[ωB97M-V/SMD//B3LYP-D4] the first transition state in the aqueous oxidation of the Si-Ge bond of Si(OH)-Ge at a corner of a ten-atom cage cut from silicon and capped with H, as on a (111) face, with Si elsewhere (a cluster model of SiGe) by peracetic acid, 3 further explicit waters, etchant at 1 mol/L, multistep oxidation; at this point: Si-O forms and H transfer: Wiberg bond order between the central Si and the leaving Ge = 0.81, IAO net charge q(Si) of the central atom = 0.69 e, IAO charge q(Ge) of the leaving atom = -0.07 e, Wiberg bond order (WBO) of the forming silicon–oxygen bond = 0.22